DFT results

According to r²SCAN+rVV10, single Hf atom on suspended single-layer 1H-MoSe₂ with one V_Se in the top face (where it lands from above) (remark: this method missed its lab check) has a z − z_mid, with z_mid the mid-plane of the sheet of 1.92 Å.